Q: What does r²SCAN give for FeCoPt5 (space group R3m) (+1.5% uniaxial strain along [0001], other dimensions held)?
A: The net magnetization is 0.96 Bohr magnetons per atom.

Q: What does optPBE-vdW give for MoSeTe (space group P1, triclinic)?
A: The calculated band gap E$_g$ is 0.00 eV.

Task: estimate the r²SCAN result for hexagonal La2O3 (space group P-3m1) (remark: doubtful).
Answer: hole effective mass (harmonic mean over directions) 1.976 m0

Q: What does PET-OMat-S (machine-learned potential) give for Al$_2$GaP$_3$ (space group P3m1, trigonal)?
A: The C$_{44}$ is 42.81 GPa, the Poisson's ratio from the Hill-averaged bulk and shear moduli is 0.248, the Vickers hardness (empirical model) is 7.281 GPa, the polycrystalline P-wave velocity is 7.080 km s⁻¹, the aggregate shear-wave velocity V$_S$ is 4.098 km s⁻¹ and the θ$_D$ from elastic constants is 491.8 K.

Q: What does vdW-DF-C09 give for CoNi5Cu4 (space group P4/mmm) (-2.4% uniaxial strain along [100]) (remark: doubtful)?
A: The degree of spin polarisation around E$_F$ is -34.58 %.

Q: What does vdW-DF-cx give for Ni$_3$Pd$_3$PtFe (space group Pmm2, orthorhombic)?
A: The calculated band gap E$_g$ is 0.00 eV.

Task: estimate the HSE06 result for In2Sb4O8BrCl (space group I4/mmm).
Answer: calculated min. direct gap 2.606 eV and hole effective mass (harmonic mean over directions) 0.692 m0

Q: What does r2SCAN-L give for lithium aluminum selenide (space group I$\bar{4}$2d, tetragonal) (remark: doubtful: it includes the strain energy of another functional's geometry)?
A: The formation energy per atom is -1.21 eV atom⁻¹.